Calculated properties

We ran r2SCAN on a Ru atom occupying a C lattice site in 4H-SiC (on the 2a site with 4 Si neighbours at a mean 1.89 Å) and found that its nearest-neighbor Ru-Si distance (charge state -1) is 2.19 Å, its off-centre displacement of the Ru atom at charge -1 is 0.54 Å, its nearest-neighbor Ru-Si distance (charge state -2) is 2.20 Å and its off-centre displacement of the Ru atom at charge -2 is 0.60 Å. We ran DD-RSH-CAM on interstitial Ru in β-MoSi2 in P6222, no. 180 and found that its nearest-neighbor Ru-Si distance (charge state -2) is 2.11 Å.